tetragonal hafnium(IV) oxide, Fe interstitial defect (Fe$_{\mathrm{i}}$) by r2SCAN meta-GGA (remark: a lower state may be missing) -> number of singly occupied orbitals in the +6 charge state 2, number of singly occupied orbitals in the +4 charge state 2, number of singly occupied orbitals in the +3 charge state 1, number of singly occupied orbitals in the +2 charge state 0.0, number of singly occupied orbitals in the +1 charge state 3, number of singly occupied orbitals in the 0 charge state 2
rutile titanium(IV) oxide, substitutional Sb impurity at the Ti site (SbTi) by r2SCAN meta-GGA -> number of singly occupied orbitals in the +1 charge state 0.0, number of singly occupied orbitals in the 0 charge state 1
hafnium zirconate (HfZrO$_4$) (P$\bar{1}$), W interstitial defect (W$_{\mathrm{i}}$), ordered phase of the alloy by r2SCAN meta-GGA (remark: the spin is unsure; a lower state may be missing) -> number of singly occupied orbitals in the +6 charge state 0.0, number of singly occupied orbitals in the +5 charge state 1, number of singly occupied orbitals in the +3 charge state 1, number of singly occupied orbitals in the +2 charge state 0.0, number of singly occupied orbitals in the +1 charge state 1, number of singly occupied orbitals in the 0 charge state 0.0
gallium aluminum nitride GaAl$_7$N$_8$ (Cm), substitutional Be impurity at the Ga site (BeGa), ordered phase of the alloy by r2SCAN meta-GGA -> number of singly occupied orbitals in the 0 charge state 1, number of singly occupied orbitals in the -1 charge state 0.0
Ta3N5 (Cmcm), B on N's site, on the 4c site with 4 Ta neighbours at a mean 2.14 Å by r2SCAN meta-GGA (remark: a lower state may be missing) -> number of singly occupied orbitals in the +6 charge state 0.0, number of singly occupied orbitals in the 0 charge state 0.0
MgO (Fm-3m), K on Mg's site by r2SCAN meta-GGA -> number of singly occupied orbitals in the 0 charge state 1, number of singly occupied orbitals in the -1 charge state 0.0
beta-gallium sesquioxide, F interstitial defect (F$_{\mathrm{i}}$) by r2SCAN meta-GGA (remark: the spin is unsure; a lower state may be missing; the guest may have taken a host atom's site) -> number of singly occupied orbitals in the +3 charge state 0.0, number of singly occupied orbitals in the +2 charge state 1, number of singly occupied orbitals in the +1 charge state 0.0, local magnetic moment on the F atom in charge state +2, within its PAW sphere 0.01 Bohr magnetons
rhombohedral diantimony tritelluride, substitutional W impurity at the Sb site (WSb) by r²SCAN+rVV10 (remark: the spin is unsure) -> number of singly occupied orbitals in the 0 charge state 3, local magnetic moment on the W atom in charge state 0, within its PAW sphere 2.18 Bohr magnetons
wurtzite GaN (P63mc), Na on Ga's site by r2SCAN meta-GGA (remark: the spin is unsure) -> number of singly occupied orbitals in the +1 charge state 3, number of singly occupied orbitals in the 0 charge state 2, number of singly occupied orbitals in the -1 charge state 1, number of singly occupied orbitals in the -2 charge state 0.0
rhombohedral yttrium oxide fluoride (R$\bar{3}$m), substitutional C impurity at the F site (CF) by r2SCAN meta-GGA (remark: the spin is unsure) -> number of singly occupied orbitals in the +5 charge state 0.0, number of singly occupied orbitals in the +3 charge state 0.0, number of singly occupied orbitals in the +1 charge state 2, number of singly occupied orbitals in the -1 charge state 2, number of singly occupied orbitals in the -2 charge state 1, number of singly occupied orbitals in the -3 charge state 0.0
Si2CN4 (Aea2), Mg on Si's site by r2SCAN meta-GGA -> number of singly occupied orbitals in the -1 charge state 1, number of singly occupied orbitals in the -2 charge state 0.0
4H-carborundum, substitutional Bi impurity at the Si site (BiSi), site 2b, first coordination shell 4 × C, average site–C distance 1.89 Å by r2SCAN meta-GGA (remark: a lower state may be missing) -> number of singly occupied orbitals in the +1 charge state 0.0
B4C (Cm), S on C's site, on the 2a site with 6 B neighbours at a mean 1.74 Å by r2SCAN meta-GGA -> number of singly occupied orbitals in the +2 charge state 0.0, number of singly occupied orbitals in the 0 charge state 0.0, number of singly occupied orbitals in the -1 charge state 1, number of singly occupied orbitals in the -2 charge state 0.0, local magnetic moment on the S atom in charge state -1, within its PAW sphere 0.09 Bohr magnetons